Computed values

At the PBEsol level, rhombohedral calcium scandium nitride (Ca<sub>4</sub>Sc<sub>3</sub>N<sub>5</sub>) (space group #166) shows an e-ph-limited resistivity at 300 K, minimised over current direction of 4.22 μΩ cm, a ρ<sub>max</sub>/ρ<sub>min</sub> over crystal directions of 93.86, an electron-phonon resistivity at 77 K in the Ziman approximation of 0.42 μΩ cm, a temperature coefficient of the phonon-limited resistivity at 300 K of 0.442 % per K, a Drude relaxation time at 300 K of 148.6 fs and a ħω_p (PBEsol) of 2.29 eV.

At the PBEsol level, the (211) facet of tetragonal Au-Be compound AuBe<sub>2</sub> (space group #139) shows an electron work function of 4.9 eV.

According to r2SCAN+rVV10, cubic Tl<sub>3</sub>AsTe<sub>3</sub> (space group #198) (temperature: 300) has a maximum directional lattice thermal conductivity at 300 K from the Boltzmann transport equation with r2SCAN of 0.23 W/mK, an isotropic average of the lattice thermal conductivity tensor at 300 K without isotopic disorder (phonon Boltzmann equation, r2SCAN meta-GGA) of 0.23 W/mK, a r2SCAN BTE 4ph share of heat-carrying phonon scattering at T = 300 K of 15.2 %, a thermal-conductivity-weighted median phonon mean free path at 300 K from r2SCAN BTE calculations of 5.5 nm, a phononic thermal conductivity κ<sub>ph</sub> parallel to the crystallographic a axis at 300 K from the BTE at the r2SCAN level of 0.23 W/mK and a b-axis lattice thermal conductivity at 300 K from the Boltzmann transport equation with r2SCAN of 0.23 W/mK.

At the strained cells' levels (r2SCAN, without spin-orbit coupling) level, rhombohedral RhNi<sub>3</sub>NaCs<sub>2</sub>Te<sub>6</sub> (space group #166) (temperature: 300, bands: hse06, carriers: holes, doping: 19) shows a hole deformation potential of 1.8 eV.

At the Boltzmann equation in PBEsol level, KNaLiP7 (space group Pbca) (temperature: 300) shows a mean frequency-normalised phonon broadening at 300 K from Boltzmann transport with the PBEsol functional of 12.41 %.

At the r2SCAN+rVV10 with independent particles and HSE06's gap level, orthorhombic technetium iodide (TcI<sub>3</sub>) (space group #59) (gap: HSE06, wavelength: 589, thickness: 30) shows an α(589 nm) of 10.80 per μm, a maximum theoretical power conversion efficiency (PCE) of a solar absorber layer 30 nm thick of 17.5 % and an IPA optical dielectric constant of 8.17.

At the an index that was given by hand level, rhombohedral AlBe<sub>8</sub>CoFeSi (space group #160) (gap: HSE06, wavelength: 365, period: 100, width: 30, height: 150) (remark: with an index that was given by hand) shows a wire-grid polarizer transmittance at 365 nm of 58 %, a n<sub>film</sub>(365 nm) of 4.03 and an imaginary part of the film's refractive index at 365 nm of 2.47.

At the r2SCAN level, orthorhombic niobium molybdenum carbide (Nb<sub>2</sub>Mo<sub>2</sub>C<sub>3</sub>) (space group #65) shows a net magnetization of 0.0 μB/atom.